DFT results

Within LAK on r2SCAN geometries, an In atom (bonded to 5 O; 2.67 Å from the defect) at interstitial H (charge +1; as a hydroxyl; nearest metals Zn at 2.4 Å, In at 2.5 Å, In at 2.7 Å, In at 2.7 Å and Zn at 3.6 Å) in amorphous InGaZnO4 with a low mass density of 5.24 g cm⁻³ (remark: such values missed their lab check, which had only other elements; a learned potential made the glass) is found to have a quadrupole coupling C_Q of ¹¹⁵In of 171 MHz.